Calculated properties

hybrid DFT (HSE06) gives MnGe2O6 (Pbcn) a Heyd–Scuseria–Ernzerhof (HSE06) bulk modulus B of 258 GPa, a modulus of rigidity from HSE06 of 154 GPa and an E (HSE06) of 384 GPa.
hybrid DFT (HSE06) gives GaAlN2 (Pna21) a Heyd–Scuseria–Ernzerhof (HSE06) bulk modulus B of 206 GPa, a modulus of rigidity from HSE06 of 123 GPa and an E (HSE06) of 308 GPa.